MnCr₃Ta₂ in R3̄m, #166
functional: r2SCAN
ρ_calc: 11.6 g/cm^3

Ba5Au2 in C2/c
functional: r2SCAN
ρ_calc: 5.63 g/cm^3

S in Cc, #9
functional: r²SCAN+rVV10
remark: elastically unstable
ρ_calc: 1.78 g/cm^3
measured: S (Fddd): density 2.06 g/cm³ (specific gravity)

ordered Mg₂.₅Zn₀.₅In₄ in I4̄, #82
functional: r2SCAN
ρ_calc: 5.47 g/cm^3

Sn3S in Pmm2
functional: r²SCAN+rVV10
ρ_calc: 6.08 g/cm^3

RhNiCa₂Si₂ in P4̄m2, #115
functional: r2SCAN
ρ_calc: 4.34 g/cm^3

Rh₃MnS₄ in P4̄3m, #215
functional: r2SCAN
remark: elastically unstable
ρ_calc: 5.23 g/cm^3

MoV₂BaO₈ in C2/m, #12
functional: r²SCAN+U
ρ_calc: 3.98 g/cm^3

Au₂YSi in Cmcm, #63
functional: r2SCAN
ρ_calc: 11.2 g/cm^3

rock-salt YbP
functional: r2SCAN
ρ_calc: 7.69 g/cm^3
measured: density 7720 kg/m³, or 7.72 g/cm³ (NaCl structure, single crystal, X-ray lattice constants)

SnCO3 in Pnma
functional: r²SCAN+rVV10
remark: elastically unstable
ρ_calc: 4.35 g/cm^3

Ti2IrAu2 in Cmmm
functional: r2SCAN
remark: elastically unstable
ρ_calc: 13.6 g/cm^3

tetragonal spinel Rh₂NiO₄
functional: r²SCAN+U
remark: elastically unstable
ρ_calc: 7.06 g/cm^3

Ba2Ir3CuSb4 in P-4m2
functional: r2SCAN
ρ_calc: 9.98 g/cm^3

GaZn₃La₂ in Fmmm, #69
functional: r2SCAN
ρ_calc: 6.46 g/cm^3

PdRhSrSb₂ in P4/nmm, #129
functional: r2SCAN
ρ_calc: 7.90 g/cm^3

Na2ZrSi4O11 in C2/c
functional: r2SCAN
ρ_calc: 2.99 g/cm^3
measured: density 2.97 g/cm³ (vlasovite, natural mineral, specific gravity)

Ag₂LaF₆ in C2/m, #12
functional: r2SCAN
remark: elastically unstable
ρ_calc: 4.98 g/cm^3

FeCsBr₄ in Pnma, #62
functional: r²SCAN+U+rVV10
ρ_calc: 3.84 g/cm^3

Ga₂CuNiLa in P4/nmm, #129
functional: r2SCAN
ρ_calc: 7.46 g/cm^3

SnCu₂BaTe₄ in I222, #23
functional: r²SCAN+rVV10
ρ_calc: 5.71 g/cm^3

Fe₃CrV₂P₆O₂₄ in P1, #1
functional: r²SCAN+U
ρ_calc: 3.48 g/cm^3

TiPb₃O₆ in Cmc2₁, #36
functional: r2SCAN
ρ_calc: 8.21 g/cm^3

Ga₃Zn₄ in Immm, #71
functional: r2SCAN
remark: elastically unstable
ρ_calc: 7.15 g/cm^3